Computed values

| formula | space group | theory | ωp [eV] | RMS Fermi velocity [×10⁵ m/s] | λ × ρ0 [×10⁻¹⁶ Ω m²] | ħω_p,min [eV] | ħω_p (max) [eV] | ρλ along the most favorable axis [×10⁻¹⁶ Ω m²] |
|---|---|---|---|---|---|---|---|---|
| rhombohedral Ti3InMg2S8 | R-3m | r²SCAN | 0.39 | 1.04 | 387 | 0.07 | 0.48 | 265 |